Calculated properties

tetragonal Mo2N (No. 141), nickel atom occupying a molybdenum lattice site by DFT (r2SCAN) (remark: not checked against measurements; the host's order may not be its lowest; the perfect host can distort, which makes this less sure; may not be converged with the cell's size) → dissolution energy of Ni with elemental bulk Ni and Mo as reference states 0.29 eV
amorphous SiO2 of low density, one Cl2 molecule, at one cell's lowest site, centred 3.24 Å from the nearest atom of the undisturbed glass, closest contact Cl to O 3.18 Å by r2SCAN on r2SCAN+rVV10 geometries (remark: not checked against measurements; the glass is a bond-switching model) → gas insertion energy E_ins (w.r.t. the free gas, negative for binding) -0.15 eV
cubic TiN (No. 225), V_N–I complex, I next to 6 Ti and 12 N, including the vacancy's formation, I taken from I2 gas, removed N referred to the pure element by r2SCAN+rVV10 on rescaled r2SCAN geometries (remark: not checked against measurements; the small cell strains the trapped impurity, raising its energy) → solution energy without ZPE correction 11.53 eV, solution energy including r2SCAN zero-point energy 11.57 eV
extra La atom in H-free amorphous silicon oxycarbide with 9% C, charge +1, Fermi level at mid-gap, mean over cells' lowest sites by HSE06 on r2SCAN geometries (remark: not checked against measurements; the glass is a bond-switching model) → E_sol vs. isolated La atom -6.01 eV